[r²SCAN] F-43m phase of GaP with Si-for-P substitution at 6.25% of the P positions (doping level 1.5×10²¹ cm⁻³), neutral dopants in a periodic supercell, undoped r2SCAN lattice parameters (remark: not checked against measurements): mean linear lattice strain if the cell were freed = 0.172 %, linear lattice strain per dopant density = 1.11 Å³, theoretical change in the band gap from the dopants' lattice strain alone = 0.009 eV
[rev-vdW-DF2] adsorbate-free Pt(111) surface, ordered monolayer of the carboxylic acid C3H6O2 (R-COOH → RCOO* + ½ H2, R = ethyl), molecules packed at 5 per nm², 1 to a cell (remark: not checked against measurements): reaction energy per molecule (from the uncoated surface and the gas, negative if favourable) = -0.45 eV, reaction energy per area (from the uncoated surface and the gas, negative if favourable) = -2.3 eV/nm², work function of the uncoated surface = 5.99 eV
[HSE] C on Si's site near the interface of Al2O3 on 4H-SiC(0001), 1.0 Å into the 4H-SiC from interface 1, the Si face, (0001), of 4H-SiC against Al2O3, at a site bonded to 3 C + 1 O (remark: one site in one model; this method missed its lab check): isotropic C-13 hyperfine coupling of the atom with the most spin (charge state -1) = 187.2 MHz
[GGA-PBEsol] amorphous InGaZnO4 with 6.9 OH per nm², band of the bend of OH bonded to Ga and In (mixed with the bend of OH bonded to two Zn; the 3rd highest in wavenumber of 3 such; one mode per cell) at the reacting site after the step O-H* + AlMe3 → O-AlMe2* + CH4, 1.2 nm² cell (remark: not checked against measurements; one small patch, and a learned potential made the glass; the product may have lower forms; rough, from few k-points): infrared intensity (per cell, summed over both in-plane directions) = 75 km/mol
[RPBE//rev-vdW-DF2] reaction Ti(N(CH3)2)Cl* → Ti(N(CH3)2)* + Cl* on Si/Ti-terminated Ti5Si3(0001) (remark: the program warned about an electronic state): activation barrier from the adsorbed reactant = 0.46 eV
[r²SCAN+rVV10//rev-vdW-DF2] MoOCl3* → MoCl3* + O* on Mo(110) precovered with 23.2 B/nm², supercell area of 1.12 nm² (remark: the same calculation in rev-vdW-DF2 missed its lab check on clean surfaces' barriers; the barrier may be too high, as the path starts above the reactants' lowest state): activation barrier from the adsorbed reactant = 1.21 eV, energy of the transition state relative to the gas-phase reactant = -2.28 eV, energy of the transition state less that on the clean surface, both relative to the gas = 2.91 eV
[HSE06-D3(BJ)//r²SCAN+rVV10 with a ωB97M-V cluster correction] α-cristobalite SiO2(101) with 4.9 single silanols per nm², etch step (*O)2SiCl2 + HCl(g) + H2O(g) → (*O)SiCl3 + *OH + H2O(g) (HCl breaking the Si-O back bond, with H2O as the proton's relay; once the site has reacted with 1 HCl), 1.63 nm² cell (remark: not checked against measurements): reaction energy (from the separated reactants to the separated products) = 0.62 eV, reaction energy (from the separated reactants to the adsorbed products, before desorption) = 0.05 eV
[optB88-vdW//rev-vdW-DF2] the reaction [CH3][N]1[SiH]2[N]([CH3])[C]12[CH3]* → cyclo[C(CH3)(NCH3)N(CH3)SiH]* on Co(0001) (remark: the same calculation in rev-vdW-DF2 missed its lab check; the path may rise further; it probably has a faster way to split; only an estimate, as no saddle converged; further bonds break past the saddle): activation barrier from the adsorbed reactant = 1.01 eV, energy of the transition state relative to the gas-phase reactant = -2.32 eV
[HSE] polar orthorhombic (Pca21) HfO2 with La on 3.12% of the cation sites and H on 1.56% of the anion sites, stress-free, one quasi-random Hf31LaO63H cell (remark: not checked against measurements): lattice constant a = 5.258 Å, lattice constant b = 5.052 Å, lattice constant c = 5.080 Å
[r²SCAN ΔSCF] aluminum nitride (AlN), S–S defect pair (S_N–S_N), charge 0, atom: S with 4 Al at 2.14 to 2.25 Å, part of the defect (remark: such values missed their lab check, which had only other elements): core-level S 2p binding-energy shift (relative to S on N's site at charge +1) = -1.36 eV, initial-state part of the S 2p shift (relative to S on N's site at charge +1) = -1.11 eV, final-state (screening) part of the S 2p shift (relative to S on N's site at charge +1) = -0.25 eV
[r²SCAN+rVV10 + harmonic transition-state theory on rescaled r²SCAN geometries and vibrations] ZrB2 (P6/mmm), O migration by the interstitial mechanism, in the fastest direction, within the (001) plane (remark: not checked against measurements): log10 of the diffusivity in m²/s (100 °C) = -21.0, log10 of the diffusivity in m²/s (400 °C) = -14.8, log10 of the diffusivity in m²/s (800 °C) = -11.8, activation energy of diffusion (Arrhenius slope at 400 °C) = 1.03 eV, log10 of the diffusion prefactor D0 in m²/s (400 °C) = -7.0
[PBEsol on HSE06 geometries] magnesium oxide (MgO), Li–N defect pair (Li_Mg–N_O), charge 0, spin 1, about C2v symmetry, nucleus: O with 6 Mg at 2.09 to 2.11 Å, 3.01 Å from the atom with the most spin, mean of 2 alike: isotropic ¹⁷O hyperfine coupling a = 1.37 MHz, axial ¹⁷O hyperfine coupling b (A∥ = a + 2b) = -0.12 MHz, quadrupole coupling eQVzz/h of ¹⁷O = -0.35 MHz, net spin on the atom (in its Voronoi cell) = -0.003 electrons
[PBEsol ΔSCF on r²SCAN geometries] orthorhombic disilicon dinitride oxide (Si2N2O) (Cmc2_1), substitutional Cu on the Si site (Cu_Si), charge -3, atom: Si with 1 O at 1.55 Å and 3 N at 1.77 to 1.78 Å, 3.1 Å from the defect (remark: such values missed their lab check; the frozen core may make Si's shifts 10 to 20% too large): core-level Si 2p binding-energy shift (relative to the perfect crystal) = -2.76 eV
[rev-vdW-DF2] adsorbate-free Ir(111) surface, ordered monolayer of the thiol C11H24OS (R-SH → RS* + ½ H2, R = 11-hydroxyundecyl), molecules packed at 5.24 per nm², 1 to a cell (remark: this kind of calculation missed its lab check; such tilts were far too large): tilt of the tails from the surface normal = 26 degrees
[r²SCAN] O_i in a-In-Ga-Zn-O (In:Ga:Zn = 3:1:2) (remark: a learned potential made the glass; not checked against measurements, and a related check on crystals missed): standard deviation over sites of the transition level above valence band (0/-2) = 0.11 eV
[rev-vdW-DF2] adsorbate-free β-phase Ga2O3(010), ordered monolayer of the phosphonic acid C8H19O3P (R-PO(OH)2 → RPO3H* + H*, R = octyl, H* on a surface anion), molecules packed at 4.37 per nm², 3 to a cell (remark: this kind of calculation missed its lab check; such changes were mostly too negative; protons moved, so the layer isn't quite the equation's product): change in work function on coating (the step in the vacuum level, with no band bending) = -1.15 eV
[rev-vdW-DF2] dissociation of adsorbed Si2H6 into adsorbed SiH3SiH2 and H on F-covered, Si-terminated tetragonal MoSi2(112) (16.9 F nm⁻²), supercell area of 1.24 nm² (remark: this method missed its lab check on clean surfaces' barriers; the layer has a lower arrangement that the search missed; the surface itself rearranges; the layer rearranges into a higher form than its reference, and a lower one may exist; may include a further rebuilding of the surface): energy of the transition state relative to the gas-phase reactant = 0.99 eV, energy of the transition state less that on the clean surface, both relative to the gas = 0.96 eV
[RPBE on r²SCAN geometries] cubic purple plague (AuAl2) (Fm-3m), Sc diffusion by exchange with a vacancy, Al-site species + V_Al pair, chemical-potential range cut off by elemental precipitation or spontaneous vacancies, stability against other compounds not imposed (remark: the same calculation in r2SCAN missed its lab check; diffusion in real samples may be far faster): activation energy of diffusion with equilibrium vacancies (Au-rich) = 1.63 eV, activation energy of diffusion with equilibrium vacancies (Al-rich) = 2.26 eV
[r²SCAN+rVV10] TiO2 in the rutile structure with Ti partially replaced by Sc and P (1 and 1, respectively, in 16 formula units), most stable configuration found, relaxed to zero stress, Fmm2 symmetry (remark: not checked against measurements): mean bond length of Ti = 1.949 Å, shortest bond of Ti = 1.852 Å, effective coordination number of Ti = 5.9, largest displacement of Ti from its ideal site = 0.06 Å, mean bond length of P = 1.736 Å, shortest bond of P = 1.719 Å
[harmonic transition-state theory on r²SCAN+rVV10//rev-vdW-DF2] decomposition of Ni(CH2CHCH2)2* to Ni(CH2CHCH2)(CH2CCH2)* + H* over silicon-terminated NiSi2(111) with preadsorbed chlorine (7.8 atoms/nm²), supercell area of 1.15 nm² (remark: the same calculation in rev-vdW-DF2 missed its lab check on clean surfaces' barriers; it may split as it lands; the surface itself rearranges; the layer rearranges into a higher form than its reference, and a lower one may exist; may be too fast, as any rise to the separated fragments isn't counted): log10 of the forward rate constant in s⁻¹ (200 °C) = -13.7, log10 of the forward rate constant in s⁻¹ (300 °C) = -9.3, log10 of the forward rate constant in s⁻¹ (400 °C) = -6.2
[r²SCAN] amorphous gallium-zinc oxide (1:2 Ga:Zn), O vacancy with one H 2.9 Å away (charge 0; as H on metal; the missing O was bonded to 1 Ga and 3 Zn; the metals nearest to the vacant site are Zn at 1.7 Å, Zn at 1.9 Å, Ga at 3.4 Å, Zn at 3.4 Å and Ga at 3.6 Å) (remark: not checked against measurements; a learned potential made the glass; this form is never the stable one in HSE06): standard deviation of the whole ESR pattern from In, Ga and H hyperfine splittings = 1.7 mT, standard deviation of the whole ESR pattern from In, Ga and H hyperfine splittings (without the nucleus that adds most) = 1.3 mT, participation ratio of the spin (as a share of a cell of about 160 atoms) = 0.046
[r²SCAN+rVV10] free-standing (110) slab of monoclinic (P21/c) HfO2 with 8 cation layers, HCl coverage of 3 per 38 Å² on each side (remark: not checked against measurements; sensitive to the arrangement of H): magnitude of the difference between its faces' vacuum levels = 0.01 eV
[r²SCAN] amorphous indium-gallium oxide (2:1 In:Ga), H atom (of a hydroxyl; nearest O at 0.977 and 1.98 Å; its O has Ga at 2.02 Å (which has 5 O), In at 2.14 Å (4 O), In at 2.48 Å (6 O)) at interstitial H (charge -1; as a hydroxyl; nearest metals Ga at 2.5 Å, In at 2.5 Å, In at 2.9 Å, In at 2.9 Å and Ga at 2.9 Å) (remark: such values missed their lab check, which had only other elements; a learned potential made the glass; metals trap two of the electrons, and in HSE06 such forms are almost never as stable as charge +1; includes a lasting rearrangement of the glass): quadrupole coupling C_Q of ²H = 0.257 MHz, field-gradient asymmetry η = 0.04
[r²SCAN] cubic ruthenium (Ru) (Fm-3m), stretched equally in all directions within (110), thickness unconstrained: distance between the Ru-Ru neighbours that the load stretches most (at 0% biaxial strain) = 2.676 Å, distance between the Ru-Ru neighbours that the load stretches most (at 0.8% biaxial strain) = 2.698 Å, distance between the Ru-Ru neighbours that the load stretches most (at 2% biaxial strain) = 2.730 Å